DFT results

Task: estimate the HSE06 hybrid DFT result for Hf_In–Vac_In in bixbyite In₂O₃ [Ia-3] (most stable geometry for each charge state) (remark: not checked against measurements).
Answer: formation enthalpy change ΔHf of the defect (q = -2, EF = E_VBM) at -1.5% hydrostatic volumetric strain 76 meV, formation enthalpy change ΔHf of the defect (q = -2, EF = E_VBM) at +1.5% hydrostatic volumetric strain -90 meV, formation energy shift for q = -2 at EF = EV under -2% in-plane biaxial strain on (001), energetically preferred orientation -46 meV, formation energy shift for q = -2 at EF = EV under +2% in-plane biaxial strain on (001), energetically preferred orientation -276 meV, formation energy at -1% strain under [110] uniaxial stress relative to the unstrained crystal, charge state -2, energetically most favourable orientation, Fermi level at the valence band maximum -27 meV and formation energy at +1% strain under [110] uniaxial stress relative to the unstrained crystal, charge state -2, energetically most favourable orientation, Fermi level at the valence band maximum -56 meV

Q: What does HSE06 hybrid DFT give for F_O–La_Hf in ferroelectric orthorhombic HfO₂ (most stable geometry for each charge state) (remark: not checked against measurements)?
A: The ΔEf (q = 0) at a hydrostatic volume change ΔV/V0 = -1.5% is 288 meV, the ΔEf (q = 0) at a hydrostatic volume change ΔV/V0 = +1.5% is -281 meV, the change in defect formation energy at -2% biaxial strain in the (001) plane for charge state 0 is 516 meV, the change in defect formation energy at +2% biaxial strain in the (001) plane for charge state 0 is -499 meV, the strain-induced shift in formation energy for charge state q = 0, uniaxial stress along [100], ε = -1% is 82 meV and the strain-induced shift in formation energy for charge state q = 0, uniaxial stress along [100], ε = +1% is -81 meV.

Q: What does HSE06 hybrid DFT give for C_O–Ge_Zr in baddeleyite (ZrO₂) (most stable geometry for each charge state) (remark: not checked against measurements)?
A: The formation enthalpy change ΔHf of the defect (q = +4, EF = E_VBM) at -1.5% hydrostatic volumetric strain is 106 meV, the formation enthalpy change ΔHf of the defect (q = +4, EF = E_VBM) at +1.5% hydrostatic volumetric strain is -198 meV, the ΔE_form (-2% biaxial strain, (001) plane, q = +4, EF at VBM) is -130 meV, the ΔE_form (+2% biaxial strain, (001) plane, q = +4, EF at VBM) is -224 meV, the ΔEf (q = +4, EF = E_VBM) at -1% strain under uniaxial stress along [100] is -31 meV and the ΔEf (q = +4, EF = E_VBM) at +1% strain under uniaxial stress along [100] is 0 meV.

Q: What does HSE06 hybrid DFT give for Cu_Ga–Se_As in GaAs (most stable geometry for each charge state)?
A: The ΔEf (q = 0) at a hydrostatic volume change ΔV/V0 = -1.5% is -19 meV, the ΔEf (q = 0) at a hydrostatic volume change ΔV/V0 = +1.5% is 16 meV, the change in defect formation energy at -2% biaxial strain in the (001) plane, most favorable orientation, charge state 0 is -115 meV, the change in defect formation energy at +2% biaxial strain in the (001) plane, most favorable orientation, charge state 0 is -56 meV, the change in defect formation energy at -1% strain under uniaxial stress along [110] for charge state 0, most favorable orientation is -58 meV and the change in defect formation energy at +1% strain under uniaxial stress along [110] for charge state 0, most favorable orientation is -22 meV.